Computed values

Task: estimate the RPBE on r2SCAN geometries result for substitutional Zn on the Mo site in amorphous Mo₂C (average over sites) (remark: not checked against measurements; a learned potential made the glass; sites were chosen for an easy hop of the host's atom).
Answer: binding energy to a neighbouring Mo vacancy (positive if they attract) 0.26 eV